Calculated properties

Crystal; Symmetry; Case; Functional; Frequency ω at which the normalized cumulative κL reaches 50% [cm⁻¹]; Frequency ω at which the normalized cumulative κL reaches 90% [cm⁻¹]
monoclinic Bi2CoSnO6; P21/c; at T = 300 K; r²SCAN+U; 70; 295
monoclinic Ba2GeTe2S2; P21/m; at T = 300 K; r²SCAN+rVV10; 28; 69
monoclinic AgAlCl5; C2/c; at T = 300 K; r²SCAN+rVV10; 33; 211
orthorhombic Cs2Se3; Cmc21; at T = 300 K; r²SCAN+rVV10; 21; 44